Computed values

α-quartz SiO2, complex of Si-site Al and Si-site Sn, net spin 0 μB at charge -1 and 1 μB at charge -2 by HISS (remark: the same atoms are lower as another defect; the pair isn't bound at some charges; such values missed their lab check) → reorganization energy in charge state -1, from the optimized geometry of charge state -2 2.18 eV, Huang-Rhys parameter for charge state -1, from the relaxed geometry of charge state -2 92, energy of the effective phonon mode at charge -1, 1D configuration coordinate for the -1/-2 transition 21 meV, reorganization energy in charge state -2, from the optimized geometry of charge state -1 1.69 eV, Huang-Rhys parameter for charge state -2, from the relaxed geometry of charge state -1 53, energy of the effective phonon mode at charge -2, 1D configuration coordinate for the -1/-2 transition 27 meV